Calculated properties

Formula  Space group  System  Theory  Result
ReSn4  #139  -  r²SCAN  incompressibility 81 GPa
MgZnO2  I41/amd  -2.4% uniaxial strain along [001]  r²SCAN  mean ε_trans 0.828 %
W2MoSi  #40  -  DFT-LDA  computed band-gap energy 0.0 eV
Sr2Ca4TeSe5  #5  -  GGA-PBEsol  ΔE_f -2.0 eV atom⁻¹